PBEsol predicts that rhombohedral Ge1 Si7 (R3) ((0001) biaxial strain, ε = -3%) has a strain perpendicular to the (0001) plane of 1.782 %.

PBEsol gives rhombohedral Fe3 In2 (R3̄m) ((0001) biaxial strain, ε = -0.5%) a strain perpendicular to the (0001) plane of 0.247 %.